Computed values

1. near-interface O vacancy in a-Al₂O₃/β-Ga₂O₃(2̄01), 1.1 Å into the amorphous Al2O3 from interface 1, total charge 0, reaction: the O vacancy + H2 → 2 H on its cations: DFT-r2SCAN (remark: one path at one site in one model; not checked against measurements) E_a,fwd 0.37 eV, reverse barrier 2.62 eV, energy of the final state relative to the initial state -2.25 eV
2. regular Ge-Ge bonding site near the interface of Ge(001) with GeO₂, 1.1 Å into the Ge from interface 1, total charge 0, reaction: among the atoms of Ge-Ge + NH3, a step that breaks Ge-Ge, Ge-Ge, Ge-N and N-H and forms Ge-H, Ge-N and Ge-H: RPBE (remark: one path at one site in one model; a more direct path may be much lower; not checked against measurements) E_a,fwd 3.04 eV, reverse barrier 0.50 eV